Calculated properties

PW91 predicts that the (001) surface of monoclinic Ni3Sn4 [C2/m] (5.1 Å slab) has a work function of 4.38 eV.

PBE gives a (11-20) film of AlN (about 11 Å thick, with In for the outermost Al) a mean distance to the nearest neighbour of 1.929 Å, a height between the outermost atoms of 9.811 Å and a distance from a replaced site to the nearest atom of the rest of the film of 2.142 Å.

r²SCAN predicts that the As_Se defect in orthorhombic Na2MgSe2 [Ibam] (on 1 of 12 sublattice sites) has a net spin moment of the cell of 0.999 μB and a largest spin moment on one atom of 0.339 μB.

PBEsol gives a (100)-oriented slab of GaAl2As3 (≈10-Å-thick layer, film plane {110} in the underlying cubic frame, outermost As exchanged for P) an ionization potential of 5.35 eV.

PET-OMat-S+D3(BJ) (machine-learned potential) predicts that rhombohedral InGa2AlS6 [R3] has a volume of 18.8 Å³ per atom.

PBE gives Th2S3-type dititanium trioxide (remark: doubtful: the gap is so narrow that the bands may be crossed or inverted) a theoretical smallest direct gap of 0.207 eV.

PBEsol gives the Zn_Al defect in trigonal Sc2AlN3 [P-3m1] (on 1 of 4 sublattice sites) a substitution energy of 3.87 eV.

PBEsol predicts that In substituting for Sn (site 8 of 10) in Sn5Ge [P1] (1 in 20) has a lattice constant a of 4.512 Å, a lattice constant b of 7.851 Å, a lattice constant c of 11.99 Å, a mean distance from the doped site to its 4 nearest neighbours of 2.774 Å and a change in volume per atom of -0.306 %.